BuNH2 adsorbed on hydroxylated anatase TiO2(001), with 4.7 terminal OH per nm², molecular adsorption, coverage 0.78 nm⁻² by ωB97M-V//r²SCAN+rVV10 (remark: not checked against measurements; the real surface's reconstruction is left out; at best metastable, as a reacted form is lower in r2SCAN+rVV10) → electronic adsorption energy ΔE<sub>ads</sub>, exothermic negative -1.26 eV
HMe-amd adsorbed on Ru/Si-terminated CsCl-type RuSi(110), HMe-amd: N,N'-dimethylacetamidine by r²SCAN+rVV10//rev-vdW-DF2 (remark: the same calculation in rev-vdW-DF2 missed its lab check) → adsorbate binding energy (negative = attractive) -1.47 eV, E<sub>f</sub> [CH<sub>4</sub>(g)/NH<sub>3</sub>(g)/H<sub>2</sub>(g) reference] 3.68 eV
MoO2Cl2 adsorbed on W(110), with half a layer of O in threefold hollows (2×1), coverage 0.88 per nm², intact by rev-vdW-DF2 (remark: not checked against measurements; partly dissociated, with a bond stretched by over 18%; at best metastable, as a reacted form is lower in r2SCAN+rVV10) → electronic adsorption energy ΔE<sub>ads</sub>, exothermic negative -1.98 eV
N<sub>2</sub>/Si(100)-p(2×2), clean surface with buckled dimers, molecular adsorption, coverage 0.85 nm⁻² by RPBE-D3//r²SCAN+rVV10 (remark: the same calculation in r2SCAN+rVV10 missed its lab check) → electronic adsorption energy ΔE<sub>ads</sub>, exothermic negative -0.05 eV
SiCl<sub>4</sub> precursor or reactant on a fluorinated α-Al<sub>2</sub>O<sub>3</sub>(0001) surface with 15.3 bridging fluorine atoms per nm², molecular adsorption, coverage 0.73 nm⁻² by HSE06-D3//r²SCAN+rVV10 (remark: not checked against measurements) → electronic adsorption energy ΔE<sub>ads</sub>, exothermic negative -0.45 eV
CO2 adsorbed on Ir(111) precovered with 5.8 CO per nm², 1.03 nm² cell by r²SCAN+rVV10//rev-vdW-DF2 (remark: the same calculation in rev-vdW-DF2 missed its lab check on clean surfaces) → adsorbate binding energy (negative = attractive) -0.29 eV, adsorption energy penalty vs. the clean surface (positive = weaker binding) -0.02 eV
tmeda adsorbed on Si-terminated CoSi2(111) precovered with 2.7 Co per nm², 1.12 nm² cell, tmeda: tetramethylethylenediamine by r²SCAN+rVV10//rev-vdW-DF2 (remark: the same calculation in rev-vdW-DF2 missed its lab check on clean surfaces; may include the slab's own magnetism) → adsorbate binding energy (negative = attractive) -2.32 eV, adsorption energy penalty vs. the clean surface (positive = weaker binding) -0.45 eV
AlMe3 adsorbed on dried amorphous SiO2, with strained, exposed Si and 1.4 free OH per nm², molecular adsorption, coverage 0.69 nm⁻² by HSE06-D3//r²SCAN+rVV10 (remark: the same calculation in r2SCAN+rVV10 missed its lab check; partly dissociated, with a bond stretched by over 18%; one small patch, and a learned potential made the glass; counts from the monomer, though the vapour can be largely dimers; the surface is metastable, as it has a lower form; at best metastable, as a reacted form is lower in r2SCAN+rVV10) → electronic adsorption energy ΔE<sub>ads</sub>, exothermic negative -1.53 eV
thiophene adsorbed on bare α-MoO3(010), coverage 0.77 per nm², intact by r²SCAN+rVV10 (remark: not checked against measurements; the gap nearly closes, so it's sensitive to the cell and method) → electronic adsorption energy ΔE<sub>ads</sub>, exothermic negative -0.36 eV
SiMe4 adsorbed on a free monolayer of MoS2, with one top S in 16 missing, molecular adsorption, coverage 0.72 nm⁻² by r²SCAN+rVV10 (remark: not checked against measurements) → electronic adsorption energy ΔE<sub>ads</sub>, exothermic negative -0.40 eV
SiMe3(NHSiMe3) adsorbed on bare Cu(111), molecular adsorption, coverage 0.67 nm⁻² by r²SCAN+rVV10 (remark: this method missed its lab check) → electronic adsorption energy ΔE<sub>ads</sub>, exothermic negative -0.78 eV
Si-terminated IrSi(011) slab (axes b < a < c) carrying adsorbed PF<sub>3</sub> by RPBE//rev-vdW-DF2 (remark: the same calculation in rev-vdW-DF2 missed its lab check) → adsorbate binding energy (negative = attractive) -0.71 eV, E<sub>f</sub> [HF(g)/PH<sub>3</sub>(g)/H<sub>2</sub>(g) reference] -1.72 eV
ring fragment cyclo[CH(SiH<sub>3</sub>)CHCHCHCH] adsorbed on the Si-terminated NiSi<sub>2</sub>(111) facet by rev-vdW-DF2 (remark: this method missed its lab check) → adsorbate binding energy (negative = attractive) -1.33 eV, E<sub>f</sub> [SiH<sub>4</sub>(g)/CH<sub>4</sub>(g)/H<sub>2</sub>(g) reference] 4.67 eV
SiMe3(NMe2) adsorbed on bare bixbyite In2O3(111), coverage 0.56 per nm², intact by HSE06-D3//r²SCAN+rVV10 (remark: not checked against measurements) → electronic adsorption energy ΔE<sub>ads</sub>, exothermic negative -1.46 eV
SiH(CH3)3 adsorbed on Ni(111) by r²SCAN+rVV10//rev-vdW-DF2 (remark: the same calculation in rev-vdW-DF2 missed its lab check) → adsorbate binding energy (negative = attractive) -0.48 eV, E<sub>f</sub> [CH<sub>4</sub>(g)/SiH<sub>4</sub>(g)/H<sub>2</sub>(g) reference] 0.25 eV
AlCpCl2 adsorbed on Al/Ni-terminated NiAl(110) by r²SCAN+rVV10//rev-vdW-DF2 (remark: the same calculation in rev-vdW-DF2 missed its lab check) → adsorbate binding energy (negative = attractive) -1.69 eV, formation energy w.r.t. Al(s) + CH<sub>4</sub>(g) + HCl(g) + H<sub>2</sub>(g) 2.52 eV